Relaxed structures from a DFT study of In on As's site near the interface of HfO2 on In-terminated InAs(001)

They can include metastable forms and reference structures, such as a clean host or a free molecule. Learned potentials proposed many of the starting structures, and made any amorphous part.

A periodic cell (As79H4Hf84In97O190, charge -1, net moment 1 μB), relaxed in HSE06:
454
Lattice="12.2171 12.2171 0 -12.2171 12.2171 0 -0.5656 0.4822 28.2393" pbc="T T T"
O 0.917 12.953 0.047
O -11.146 12.922 0.053
In 5.902 15.511 0.233
In -6.526 15.625 0.157
In -0.185 14.985 0.258
In 0.213 2.654 0.434
In -3.597 6.888 0.395
In 9.353 11.934 0.439
In -3.664 19.206 0.405
In -2.892 11.909 0.478
In 2.879 12.338 0.748
In 2.791 6.553 0.767
In 2.742 18.747 0.761
In -9.287 12.226 0.904
As -1.549 7.941 1.625
As -1.518 20.192 1.598
As -4.821 4.906 1.73
As 1.215 16.849 1.742
In -4.814 17.069 1.688
As 1.335 4.649 1.844
As -4.836 10.796 1.814
As 7.411 10.83 1.79
As 10.484 13.852 1.83
As -7.694 8.022 1.87
As 4.549 8.076 1.863
As -1.796 13.805 1.905
As 4.579 13.906 1.943
As 1.341 10.691 2.045
As -7.614 13.849 1.982
As 1.294 22.851 2.096
In -3.297 3.286 3.248
In -0.299 6.225 3.236
In 9.08 9.298 3.238
In -0.329 18.44 3.221
In 2.995 3.18 3.346
In -3.181 9.278 3.263
In 2.896 15.452 3.276
In -6.315 6.338 3.375
In -0.184 12.33 3.391
In 6.001 12.339 3.442
In 12.021 12.338 3.419
In -3.377 15.433 3.361
In 5.884 6.475 3.485
In 2.918 9.283 3.529
In -6.221 12.311 3.502
In 2.911 21.453 3.558
As -1.749 4.719 4.845
As 1.378 13.91 4.841
As 1.377 1.695 4.863
As 4.409 4.781 4.909
As 1.312 7.665 4.856
As -4.715 7.81 4.869
As 7.562 7.878 4.916
As -1.74 10.811 4.893
As 10.466 10.834 4.909
As 7.497 13.946 4.884
As -1.729 16.899 4.862
As 4.362 16.994 4.858
As 1.281 19.859 4.87
As -7.776 10.808 5.013
As 4.46 10.85 4.985
As -4.714 13.845 5.002
In -0.166 3.208 6.364
In 2.834 6.227 6.449
In -3.248 6.253 6.392
In -0.173 9.267 6.354
In -9.35 12.38 6.417
In 2.872 12.399 6.404
In 8.983 12.384 6.426
In -6.282 15.429 6.406
In -0.146 15.43 6.376
In 5.904 15.455 6.364
In -3.213 18.449 6.389
In 2.826 18.44 6.446
In -0.18 21.486 6.36
In -6.229 9.283 6.471
In 6.002 9.335 6.477
In -3.209 12.31 6.486
As -1.671 1.677 7.913
As -1.703 7.763 7.916
As 4.409 7.779 7.916
As 1.378 10.79 7.884
As -7.852 13.933 7.938
As -1.648 13.876 7.919
As 4.375 13.945 7.926
As -4.783 16.982 7.927
As 7.413 16.979 7.916
As -1.703 19.984 7.924
As 4.396 19.973 7.931
As 1.366 23.003 7.897
As 1.289 4.739 7.98
As -4.72 10.788 8.031
As 7.507 10.856 8.016
As 1.309 16.949 7.997
In -3.216 3.24 9.361
In -0.158 12.289 9.408
In -6.332 12.363 9.411
In 5.883 12.385 9.421
In -3.198 15.446 9.358
In -0.175 24.512 9.4
In 2.841 3.227 9.479
In -0.205 6.304 9.512
In 5.901 6.273 9.473
In -3.191 9.223 9.528
In 2.901 9.295 9.457
In 2.856 15.444 9.492
In -0.199 18.522 9.512
In 5.892 18.48 9.487
In -3.193 21.467 9.506
In 2.895 21.505 9.463
As -4.75 13.923 10.819
As 7.466 13.933 10.834
As -10.931 13.87 10.924
As 1.3 13.865 10.931
As -1.798 4.792 10.978
As 4.315 4.821 11.014
As 1.347 7.833 11.047
As -1.552 10.689 10.996
As -7.784 10.799 10.978
As 4.438 10.803 10.977
As -1.791 17.006 10.977
As 4.319 17.031 11.036
As -4.789 19.982 11.043
As -1.558 22.915 10.996
As -4.792 7.747 11.059
As 1.344 20.047 11.057
In -3.251 12.259 12.189
In 8.961 12.259 12.197
In -6.22 15.51 12.319
In 6.002 15.513 12.341
In -0.277 3.193 12.386
In -9.381 12.337 12.387
In 2.843 12.333 12.396
In -0.271 15.408 12.385
In -3.28 6.262 12.631
In 2.806 6.335 12.641
In -6.255 9.328 12.602
In 5.965 9.329 12.602
In -3.282 18.485 12.616
In 2.803 18.552 12.65
In -0.008 9.338 12.77
In -0.013 21.558 12.769
As -7.721 13.887 13.671
As -1.98 13.907 13.732
As 4.503 13.879 13.681
As 10.234 13.91 13.735
As -4.501 10.803 13.928
As 7.721 10.794 13.935
As 1.251 4.602 14.014
As 1.253 16.813 14.017
As -4.875 16.901 14.129
As 7.349 16.901 14.146
As -1.632 7.66 14.181
As 4.302 7.949 14.184
As -7.916 7.953 14.185
As -10.709 11.046 14.239
As 1.512 11.04 14.243
As -1.636 19.876 14.178
In 6.003 12.348 15.13
In -6.217 12.362 15.124
In -9.127 15.388 15.228
In 3.092 15.382 15.229
In -0.395 0.428 15.307
In -0.393 12.64 15.304
In -0.682 5.547 15.516
In -3.681 14.948 15.492
In 8.536 14.942 15.498
In -0.684 17.76 15.509
In -6.624 18.3 15.493
In 5.596 18.307 15.491
In -2.815 9.467 15.681
In -2.809 21.673 15.697
In -8.986 9.728 15.945
In 3.231 9.717 15.952
O -1.148 10.798 16.029
O -1.152 23.022 16.033
O -2.12 4.137 16.11
O 3.916 4.905 16.065
O -2.124 16.356 16.108
O 3.92 17.122 16.051
O -7.076 10.829 16.22
O 5.142 10.815 16.225
O -5.54 13.917 16.439
O 6.683 13.905 16.441
O -9.521 13.948 16.596
O 2.69 13.939 16.591
O -0.158 1.98 16.79
O -0.164 14.191 16.79
H -3.992 9.313 16.925
H 8.217 9.316 16.93
O -2.815 13.946 17.184
O 9.408 13.939 17.187
O 1.568 9.268 17.308
O 1.567 21.495 17.302
O 5.621 6.334 17.637
O -1.311 8.356 17.578
O 5.617 18.558 17.633
O -3.782 18.762 17.645
O -1.317 20.58 17.573
O -0.432 5.382 17.683
O -3.786 6.548 17.65
Hf -0.275 10.114 17.731
O -0.433 17.597 17.678
Hf -0.273 22.338 17.732
Hf -1.51 3.234 17.82
O -8.097 9.072 17.802
O 4.121 9.06 17.811
Hf -1.512 15.452 17.82
Hf -10.77 13.919 18.027
Hf 1.442 13.909 18.023
Hf 3.865 5.302 18.076
Hf 3.859 17.522 18.06
Hf -6.546 10.381 18.176
Hf 5.671 10.37 18.182
O 0.787 11.944 18.295
O -11.433 11.953 18.299
Hf -6.378 14.048 18.276
Hf 5.836 14.042 18.273
O -7.522 15.594 18.311
O 4.691 15.588 18.296
Hf -1.984 6.729 18.497
O -4.689 11.411 18.512
O 7.528 11.401 18.519
O -7.311 12.305 18.492
O 4.907 12.296 18.491
O 2.275 16.153 18.542
Hf -1.978 18.945 18.49
O 2.277 3.935 18.556
O -2.105 10.907 18.594
O 10.112 10.908 18.602
O 2.287 6.551 18.684
O 2.29 18.773 18.683
Hf -3.144 12.726 18.794
Hf 9.07 12.723 18.797
Hf -5.141 6.825 18.985
O -5.311 8.902 18.972
O 6.903 8.891 18.988
Hf -5.133 19.032 18.985
O -2.475 4.596 19.132
Hf 2.569 8.685 19.086
O -2.474 16.816 19.136
Hf 2.57 20.911 19.078
O 0.104 3.102 19.193
O 0.106 15.314 19.189
O -4.664 14.26 19.265
O 7.551 14.252 19.26
Hf 0.766 5.176 19.436
Hf 0.766 17.388 19.434
O 10.026 14.347 19.637
O -2.191 14.352 19.634
O 0.459 9.616 19.67
Hf -3.586 9.976 19.71
Hf 8.631 9.971 19.715
O -9.612 13.535 19.67
O 2.604 13.535 19.665
O 0.459 21.838 19.664
O -3.206 7.796 19.85
O -9.325 10.609 19.752
O 2.89 10.603 19.753
O -3.204 20.004 19.848
O -0.473 6.866 19.971
O 4.348 17.356 20.026
O -0.469 19.085 19.961
O -4.984 5.088 20.059
O 4.347 5.139 20.051
O -4.983 17.307 20.069
O -7.898 7.943 20.181
O 4.314 7.93 20.195
O -6.889 10.473 20.233
O 5.324 10.466 20.238
Hf -8.747 15.451 20.234
Hf 3.474 15.453 20.216
Hf -3.754 15.736 20.318
Hf 8.461 15.732 20.309
Hf -11.009 11.501 20.402
Hf 1.204 11.496 20.401
O -7.172 14.124 20.419
O 5.047 14.122 20.41
Hf -7.991 12.145 20.455
Hf 4.222 12.141 20.452
O -0.491 12.535 20.573
O 11.731 12.538 20.591
O -3.214 11.858 20.717
O 8.996 11.855 20.727
O 2.128 4.925 20.989
O 2.136 17.132 20.976
Hf -0.694 2.397 21.102
O 1.819 7.861 21.109
Hf -0.686 14.604 21.098
O 1.822 20.089 21.095
O -2.009 9.548 21.225
O -2.008 21.761 21.227
Hf -0.077 8.426 21.264
Hf -0.074 20.645 21.26
O -0.305 4.551 21.391
Hf 3.451 6.522 21.43
O -5.356 7.324 21.442
O -0.294 16.766 21.379
Hf 3.447 18.746 21.4
Hf -6.613 8.928 21.495
Hf 5.602 8.917 21.497
O -5.354 19.531 21.466
O -4.558 9.782 21.679
O 7.659 9.772 21.68
O 1.208 2.531 21.832
O -9.59 12.188 21.813
O 2.624 12.185 21.811
O 1.214 14.754 21.828
O -6.42 12.358 21.898
O 5.779 12.358 21.9
O -2.51 3.271 21.969
O -3.361 5.881 22.034
Hf -3.362 7.978 22.004
O -5.255 15.526 22.016
O -2.493 15.466 21.974
O 6.954 15.521 22.007
O -3.353 18.077 22.042
Hf -3.352 20.179 21.997
Hf -1.661 11.523 22.079
Hf 10.557 11.529 22.083
O 0.376 10.453 22.164
O 0.385 22.661 22.154
Hf -5.337 5.323 22.3
O -8.498 15.134 22.269
O 3.718 15.131 22.257
Hf -5.333 17.536 22.332
O -7.24 17.832 22.532
O 4.976 17.842 22.476
O -1.381 7.471 22.643
Hf -6.715 14.186 22.592
Hf 5.498 14.191 22.585
O -1.37 19.67 22.635
O -1.093 1.2 22.691
O -1.041 13.393 22.697
Hf -1.685 5.114 22.81
O -7.995 8.07 22.773
O 4.215 8.063 22.782
Hf -1.662 17.323 22.802
Hf 1.381 4.489 22.873
Hf 1.411 16.697 22.873
O -6.634 10.115 23.234
O 5.573 10.105 23.229
Hf -5.081 11.437 23.179
Hf 7.132 11.421 23.163
Hf -9.909 13.678 23.229
Hf 2.303 13.684 23.215
O 2.715 5.884 23.326
O 2.722 18.117 23.291
O -3.195 12.274 23.384
O 9.012 12.264 23.404
O 0.049 5.639 23.837
O 0.079 17.861 23.819
O -3.641 8.106 23.96
Hf -2.379 14.17 23.979
Hf 9.81 14.172 24.001
O -3.613 20.303 23.95
O -1.381 22.866 24.037
O -1.18 3.536 24.142
O -1.395 10.641 24.053
O -8.124 13.272 24.052
O -5.514 13.305 24.08
O 4.069 13.285 24.079
O 6.679 13.286 24.078
O -1.121 15.74 24.113
O 1.841 3.175 24.291
O -5.429 5.389 24.306
O -11.267 12.638 24.299
O 1.876 15.392 24.311
O -5.383 17.585 24.341
Hf 4.513 6.163 24.45
Hf 0.698 10.601 24.384
O 1.013 12.647 24.356
Hf 4.536 18.38 24.401
Hf 0.715 22.811 24.363
O -2.431 5.783 24.647
Hf -7.966 9.27 24.558
Hf 4.241 9.264 24.558
O 0.359 8.594 24.706
O -9.481 10.605 24.695
O 2.72 10.585 24.697
O -2.381 17.968 24.663
O 0.368 20.807 24.689
Hf -1.658 7.846 24.796
Hf -1.636 20.047 24.798
O 7.749 10.554 24.948
O -3.818 15.266 24.852
O 8.33 15.26 24.859
O -4.472 10.58 24.981
O -6.474 7.843 25.063
O 5.731 7.831 25.073
O 3.163 7.661 25.27
O 3.181 19.882 25.251
O 4.115 16.784 25.396
O -1.582 13.169 25.525
O 10.635 13.164 25.518
O -8.117 16.831 25.541
Hf 9.602 11.212 25.648
Hf -4.761 8.616 25.723
Hf 7.476 8.587 25.697
Hf -2.612 11.221 25.685
Hf -0.641 17.035 25.708
Hf -0.729 4.817 25.751
Hf -4.006 4.896 25.873
Hf 6.987 14.049 25.946
Hf -3.974 17.111 25.884
O -2.547 9.146 26.039
O 5.009 10.46 26.039
Hf -8.302 12.278 25.991
Hf 3.889 12.265 25.977
Hf -5.194 14.079 25.958
O -2.513 21.372 26.02
Hf 1.312 7.36 26.099
O -7.188 10.435 26.062
Hf 1.343 19.596 26.093
O 1.297 5.337 26.205
O -0.73 6.84 26.245
O 1.363 17.565 26.179
O -0.688 19.044 26.239
Hf 2.465 3.667 26.252
O 0.216 11.117 26.332
Hf -11.857 13.194 26.278
Hf 0.345 13.237 26.302
O -9.815 13.657 26.308
Hf 2.541 15.906 26.279
O 0.245 23.328 26.321
O 2.421 13.683 26.473
O 0.197 3.109 26.605
O -4.171 6.786 26.602
O 8.223 12.732 26.649
O -6.936 13.505 26.645
O 0.251 15.35 26.582
O -4.107 19.026 26.571
O -3.98 12.741 26.682
O 5.272 13.46 26.668
O -2.317 4.422 26.898
O -5.277 15.882 26.906
O 6.861 15.863 26.956
O -2.184 16.571 26.961
H 2.896 6.654 27.424
H 2.888 18.928 27.415
O 6.952 9.029 27.606
O -5.296 8.92 27.673
O -2.126 11.169 27.692
O 10.119 11.204 27.66
O 1.013 20.671 27.741
O 1.004 8.429 27.756
O -8.69 11.532 27.865
O 3.507 11.518 27.857
O -9.103 16.03 28.048
O 3.398 16.279 27.972
In -0.386 10.027 28.197
In -7.023 10.134 28.228
In 5.214 10.185 28.201
In -0.397 22.23 28.199

A periodic cell (As79H4Hf84In97O190, charge -2), relaxed in HSE06:
454
Lattice="12.2171 12.2171 0 -12.2171 12.2171 0 -0.5656 0.4822 28.2393" pbc="T T T"
O 0.956 12.94 0.041
O -11.129 12.926 0.056
In 5.905 15.501 0.24
In -6.547 15.668 0.196
In -0.172 14.979 0.258
In -3.599 6.888 0.398
In -3.603 19.127 0.366
In 0.25 2.657 0.455
In -2.883 11.907 0.471
In 9.349 11.933 0.452
In 2.807 6.594 0.786
In 2.88 12.3 0.79
In 2.735 18.754 0.765
In -9.271 12.242 0.921
As -1.554 7.942 1.632
As -1.522 20.21 1.602
As -4.821 4.902 1.735
As 1.212 16.853 1.746
In -4.786 17.08 1.668
As -4.837 10.81 1.814
As 7.406 10.822 1.787
As 10.495 13.856 1.828
As 1.354 4.664 1.854
As -7.698 8.026 1.875
As 4.57 8.075 1.908
As -1.762 13.775 1.899
As -7.626 13.875 2.017
As 4.576 13.899 1.952
As 1.33 10.663 2.071
As 1.306 22.866 2.1
In -0.291 6.228 3.243
In -0.344 18.451 3.217
In -3.289 3.282 3.25
In -3.185 9.287 3.263
In 9.042 9.269 3.252
In -3.358 15.435 3.28
In 2.89 15.45 3.277
In 2.988 3.197 3.401
In -6.317 6.337 3.375
In 5.935 6.292 3.4
In -0.175 12.317 3.399
In 6.003 12.329 3.445
In 12.009 12.329 3.428
In 2.936 9.271 3.536
In -6.215 12.333 3.512
In 2.909 21.46 3.567
As 1.371 13.916 4.849
As -1.75 16.906 4.848
As 1.355 1.689 4.877
As -1.75 4.723 4.85
As 1.306 7.673 4.871
As -4.72 7.814 4.87
As 7.489 7.854 4.892
As -1.753 10.82 4.903
As 10.447 10.822 4.906
As 7.499 13.944 4.886
As 4.358 16.995 4.86
As 1.278 19.862 4.871
As 4.356 4.81 4.966
As -7.774 10.817 5.016
As 4.456 10.858 4.999
As -4.705 13.884 4.986
In -0.178 3.207 6.378
In -3.251 6.258 6.392
In -0.183 9.274 6.354
In -9.355 12.383 6.421
In 2.869 12.407 6.407
In 8.977 12.375 6.431
In -6.306 15.445 6.392
In -0.164 15.449 6.363
In 5.903 15.454 6.362
In 2.821 18.444 6.445
In -3.244 18.476 6.356
In -0.191 21.486 6.359
In 2.794 6.225 6.489
In -6.233 9.289 6.473
In 6.005 9.328 6.472
In -3.228 12.335 6.477
As -1.683 1.673 7.921
As -1.711 7.768 7.922
As 4.395 7.788 7.922
As 1.371 10.797 7.887
As -7.855 13.935 7.942
As -1.654 13.887 7.915
As 4.373 13.952 7.932
As -4.79 16.99 7.916
As 7.409 16.981 7.917
As -1.716 19.981 7.918
As 4.393 19.976 7.933
As 1.359 23.002 7.898
As 1.253 4.738 8.014
As -4.724 10.8 8.031
As 7.496 10.858 8.024
As 1.302 16.953 7.996
In -3.21 15.457 9.347
In -3.225 3.241 9.365
In -0.166 12.298 9.402
In -6.341 12.366 9.412
In 5.878 12.389 9.425
In -0.179 24.511 9.402
In 2.834 3.227 9.479
In -0.229 6.31 9.532
In 5.893 6.276 9.462
In -3.2 9.233 9.525
In 2.896 9.301 9.459
In 2.85 15.45 9.49
In -0.209 18.526 9.505
In 5.889 18.483 9.487
In -3.199 21.469 9.501
In 2.888 21.506 9.463
As -4.754 13.928 10.815
As 7.459 13.937 10.841
As -10.937 13.869 10.928
As 1.294 13.87 10.931
As -1.816 4.792 10.992
As 4.311 4.824 11.012
As -1.557 10.696 10.996
As -7.789 10.799 10.981
As 4.431 10.809 10.982
As -1.798 17.008 10.975
As 4.315 17.036 11.038
As -4.796 19.982 11.041
As -1.563 22.914 10.998
As -4.796 7.752 11.061
As 1.339 7.839 11.052
As 1.337 20.048 11.056
In -3.257 12.265 12.185
In 8.958 12.26 12.195
In -6.224 15.514 12.315
In 5.997 15.518 12.345
In -0.283 3.194 12.387
In -9.385 12.338 12.388
In 2.837 12.339 12.396
In -0.278 15.412 12.382
In -3.292 6.266 12.638
In 2.801 6.336 12.637
In -6.26 9.331 12.602
In 5.961 9.329 12.598
In -3.287 18.488 12.611
In 2.798 18.555 12.648
In -0.014 9.345 12.769
In -0.017 21.56 12.768
As -7.724 13.89 13.67
As -1.984 13.909 13.731
As 4.499 13.882 13.683
As 10.231 13.908 13.736
As -4.504 10.807 13.927
As 7.716 10.796 13.933
As 1.247 4.604 14.014
As 1.248 16.815 14.016
As -4.877 16.903 14.129
As -1.638 7.664 14.182
As 4.298 7.95 14.182
As -7.921 7.954 14.186
As -10.711 11.046 14.24
As 1.509 11.042 14.244
As 7.342 16.904 14.153
As -1.64 19.877 14.177
In 6 12.349 15.129
In -6.221 12.364 15.124
In -9.131 15.39 15.226
In 3.088 15.384 15.229
In -0.395 0.427 15.306
In -0.396 12.64 15.302
In -0.686 5.55 15.515
In -3.684 14.948 15.491
In 8.534 14.943 15.497
In -0.688 17.762 15.508
In -6.628 18.301 15.491
In 5.591 18.31 15.492
In -2.82 9.471 15.679
In -2.813 21.677 15.69
In -8.987 9.729 15.944
In 3.229 9.716 15.95
O -1.151 10.799 16.029
O -1.153 23.02 16.03
O -2.122 4.139 16.109
O 3.914 4.905 16.064
O -2.126 16.355 16.107
O 3.915 17.124 16.051
O -7.077 10.83 16.219
O 5.14 10.815 16.224
O -5.542 13.918 16.439
O 6.682 13.904 16.44
O -9.524 13.949 16.594
O 2.689 13.939 16.59
O -0.16 1.979 16.788
O -0.165 14.19 16.787
H -3.995 9.316 16.925
H 8.222 9.315 16.931
O -2.816 13.943 17.183
O 9.408 13.942 17.185
O 1.567 9.267 17.307
O 1.567 21.492 17.3
O 5.62 6.334 17.636
O -3.787 6.548 17.649
O -1.312 8.355 17.578
O 5.615 18.559 17.633
O -3.78 18.762 17.643
O -1.312 20.577 17.57
O -0.433 5.384 17.681
Hf -0.275 10.113 17.73
O -0.432 17.596 17.676
Hf -0.274 22.337 17.729
Hf -1.51 3.235 17.819
O -8.097 9.072 17.8
O 4.12 9.059 17.809
Hf -1.513 15.45 17.818
Hf -10.772 13.917 18.026
Hf 1.441 13.906 18.022
Hf 3.865 5.301 18.076
Hf 3.858 17.521 18.061
Hf -6.547 10.38 18.175
Hf 5.67 10.37 18.181
O 0.788 11.942 18.292
O -11.433 11.951 18.295
Hf -6.379 14.049 18.277
Hf 5.836 14.04 18.273
O -7.523 15.593 18.309
O 4.692 15.587 18.294
Hf -1.985 6.729 18.496
O -4.69 11.41 18.513
O 7.527 11.402 18.515
O -7.31 12.304 18.491
O 4.906 12.295 18.489
O 2.275 16.153 18.54
Hf -1.977 18.946 18.489
O 2.276 3.936 18.556
O -2.106 10.906 18.594
O 10.113 10.907 18.596
O 2.287 6.551 18.681
O 2.291 18.772 18.683
Hf -3.143 12.725 18.795
Hf 9.072 12.722 18.794
Hf -5.141 6.824 18.986
O -5.311 8.901 18.97
O 6.904 8.893 18.982
Hf -5.131 19.033 18.983
O -2.475 4.596 19.131
Hf 2.57 8.684 19.086
O -2.471 16.816 19.132
Hf 2.569 20.91 19.078
O 0.104 3.104 19.189
O 0.107 15.31 19.184
O -4.664 14.258 19.265
O 7.553 14.252 19.259
Hf 0.766 5.177 19.435
Hf 0.764 17.385 19.433
O -2.19 2.131 19.636
O -2.19 14.351 19.631
O 0.459 9.614 19.667
Hf -3.587 9.974 19.711
Hf 8.632 9.972 19.713
O -9.325 10.609 19.749
O -9.611 13.534 19.666
O 2.606 13.534 19.662
O 0.46 21.836 19.662
O -3.207 7.796 19.848
O 2.89 10.603 19.75
O -3.203 20.007 19.843
O -0.473 6.867 19.969
O 4.351 17.354 20.024
O -0.468 19.085 19.961
O -4.983 5.086 20.056
O 4.346 5.136 20.051
O -4.982 17.307 20.062
O -7.897 7.943 20.179
O 4.315 7.931 20.194
O -6.891 10.471 20.231
O 5.324 10.465 20.237
Hf -8.752 15.45 20.237
Hf 3.476 15.451 20.215
Hf -3.754 15.737 20.317
Hf 8.462 15.731 20.31
Hf -11.009 11.498 20.403
Hf 1.205 11.494 20.403
O -7.175 14.124 20.417
O 5.049 14.12 20.408
Hf -7.992 12.144 20.454
Hf 4.224 12.141 20.453
O -0.49 12.531 20.567
O 11.735 12.541 20.586
O -3.214 11.857 20.719
O 9 11.856 20.717
O 2.127 4.93 20.987
O 2.139 17.13 20.971
Hf -0.69 2.399 21.1
O 1.82 7.862 21.107
Hf -0.684 14.602 21.095
O 1.823 20.089 21.093
O -2.009 9.545 21.223
O -2.006 21.763 21.224
Hf -0.076 8.426 21.265
Hf -0.074 20.646 21.262
O -0.304 4.551 21.389
Hf 3.453 6.522 21.43
O -5.356 7.323 21.438
O -0.288 16.763 21.367
Hf 3.448 18.745 21.397
Hf -6.613 8.928 21.496
Hf 5.605 8.918 21.5
O -5.352 19.532 21.462
O -4.558 9.781 21.677
O 7.66 9.776 21.674
O 1.217 2.534 21.823
O -9.591 12.188 21.81
O 2.626 12.184 21.808
O 1.216 14.747 21.826
O -6.419 12.357 21.892
O 5.781 12.355 21.901
O -2.507 3.271 21.968
O -3.36 5.88 22.03
Hf -3.363 7.976 22.004
O -5.255 15.527 22.009
O -2.488 15.47 21.965
O 6.956 15.52 22.006
O -3.351 18.078 22.033
Hf -3.349 20.181 21.996
Hf -1.66 11.518 22.081
Hf 10.559 11.534 22.08
O 0.377 10.449 22.159
O 0.386 22.659 22.151
Hf -5.336 5.321 22.3
O -8.496 15.139 22.271
O 3.721 15.131 22.253
Hf -5.33 17.536 22.333
O -7.237 17.835 22.528
O 4.978 17.843 22.472
O -1.381 7.469 22.64
Hf -6.715 14.185 22.589
Hf 5.498 14.187 22.589
O -1.37 19.671 22.634
O -1.082 1.204 22.69
O -1.045 13.388 22.687
Hf -1.683 5.116 22.811
O -7.995 8.07 22.77
O 4.216 8.065 22.782
Hf -1.658 17.322 22.791
Hf 1.383 4.491 22.873
Hf 1.413 16.693 22.867
O -6.636 10.116 23.233
O 5.581 10.101 23.236
Hf -5.081 11.439 23.18
Hf 7.137 11.423 23.169
Hf -9.91 13.678 23.231
Hf 2.309 13.68 23.221
O 2.719 5.883 23.325
O 2.724 18.114 23.285
O -3.189 12.267 23.393
O 9.011 12.279 23.381
O 0.05 5.641 23.835
O 0.085 17.861 23.807
O -3.611 20.317 23.942
O -3.642 8.105 23.957
O -8.124 13.269 24.045
Hf -2.363 14.165 23.988
Hf 9.812 14.174 23.996
O -1.38 22.89 24.032
O -1.179 3.539 24.14
O -1.391 10.632 24.052
O -5.511 13.306 24.068
O 4.079 13.282 24.07
O 6.682 13.285 24.081
O -1.099 15.731 24.096
O 1.835 3.174 24.288
O -5.428 5.39 24.302
O -11.264 12.636 24.3
O 1.005 12.639 24.339
O 1.879 15.393 24.304
O -5.389 17.58 24.337
Hf 0.705 10.596 24.388
Hf 4.535 18.379 24.397
Hf 0.707 22.81 24.372
Hf 4.521 6.159 24.451
O -2.43 5.787 24.644
Hf -7.969 9.267 24.558
Hf 4.246 9.259 24.564
O -2.371 17.952 24.645
O 0.364 8.588 24.705
O -9.485 10.601 24.695
O 2.728 10.585 24.696
O 0.352 20.806 24.693
Hf -1.655 7.847 24.795
O -3.809 15.266 24.829
Hf -1.652 20.033 24.807
O 8.333 15.261 24.856
O -4.477 10.578 24.98
O 7.761 10.567 24.95
O -6.476 7.84 25.061
O 5.735 7.826 25.074
O 3.175 19.879 25.247
O 3.165 7.657 25.272
O 4.121 16.78 25.388
O -1.568 13.163 25.527
O 10.638 13.171 25.514
O -8.12 16.83 25.539
Hf -4.763 8.614 25.725
Hf 7.474 8.599 25.705
Hf -2.612 11.219 25.679
Hf 9.615 11.22 25.662
Hf -0.633 17.025 25.697
Hf -0.73 4.816 25.753
Hf -4.007 4.898 25.874
Hf 6.996 14.051 25.949
Hf -3.966 17.099 25.883
O -2.552 9.143 26.035
Hf -8.305 12.271 25.992
Hf 3.903 12.26 25.99
Hf -5.19 14.079 25.952
O -2.499 21.385 26.017
Hf 1.315 7.356 26.106
O -7.196 10.425 26.067
O 5.015 10.443 26.052
Hf 1.337 19.594 26.093
O 1.297 5.335 26.203
O -0.73 6.839 26.245
O 1.369 17.561 26.169
O -0.689 19.03 26.24
Hf 2.467 3.666 26.252
O 0.232 11.112 26.33
Hf -11.854 13.196 26.283
Hf 0.366 13.23 26.302
O -9.813 13.657 26.297
Hf 2.548 15.901 26.273
O 0.235 23.33 26.323
O 2.432 13.687 26.428
O -4.042 19.045 26.499
O 0.194 3.109 26.609
O -4.175 6.786 26.604
O -6.925 13.48 26.631
O 0.259 15.343 26.581
O -3.968 12.743 26.674
O 8.231 12.736 26.655
O 5.28 13.465 26.671
O -2.321 4.429 26.894
O -5.265 15.874 26.876
O -2.176 16.559 26.942
O 6.865 15.864 26.957
H 2.882 6.653 27.436
H 2.881 18.928 27.418
O 6.962 8.994 27.613
O -5.298 8.92 27.673
O -2.12 11.162 27.682
O 10.125 11.215 27.67
O 1.009 20.672 27.739
O 0.999 8.435 27.755
O -8.689 11.541 27.87
O 3.506 11.524 27.856
O 3.405 16.273 27.965
O -9.119 16.012 28.051
In -0.383 10.03 28.202
In -7.022 10.139 28.235
In 5.201 10.133 28.221
In -0.403 22.227 28.224
